Simulation summary

RhCoLa<sub>2</sub>O<sub>6</sub> (space group #148) by PBEsol → average DOS within approximately ±0.2 eV of the Fermi level 0.680 states/eV per atom, spin polarization around the Fermi energy -76.72 %, maximum spin magnetic moment on a single atom 2.607 Bohr magnetons
SnIn<sub>2</sub>Pd<sub>4</sub>Ca (space group #166) by LDA → average DOS within approximately ±0.4 eV of the Fermi level 0.359 states/eV per atom
RuSrSb<sub>2</sub> (space group #129), (100) surface, 4.4 Å thick film by HSE06 (remark: doubtful: this k-mesh is coarse for a metal) → electron affinity χ 3.76 eV
Pd<sub>6</sub>BaGe<sub>4</sub> (space group #187), point defect Sn<sub>Ge</sub> (9-fold site), on 1 of 12 sublattice sites by PBEsol → energy of substitution 0.14 eV
KCsS (space group #129), (100) surface, 15.1 Å thick film by r2SCAN+D3(BJ) → electron affinity χ 0.79 eV
AlGa<sub>4</sub>In<sub>3</sub>As<sub>8</sub> (space group #38), neutral point defect Al<sub>In</sub> (site 1 of 3), simulation box of 32 atoms by GW (G0W0@HSE06) → calculated largest eigenvalue gap in the neighborhood of the Fermi level 1.251 eV, calculated HOMO-LUMO energy gap ΔE<sub>HL</sub> 1.251 eV
MoV (space group #227), (311) surface, 11.0 Å thick film by HSE06 → work function φ 3.71 eV
Al<sub>2</sub>Co<sub>3</sub>Ti<sub>5</sub> (space group #123), (110) surface, 4.0 Å thick film by r²SCAN (remark: doubtful) → work function φ 4.13 eV